[r2SCAN+rVV10] bilayer with PbFI on top of WSe₂: binding energy = 12.84 meV/Å², spacing = 3.689 Å, interface dipole = -0.074 eV
[r2SCAN+rVV10] bilayer with W₀.₇₅Mo₀.₂₅Se₂ on top of PtSeS: binding energy = 16.26 meV/Å², spacing = 3.41 Å, interface dipole = -0.152 eV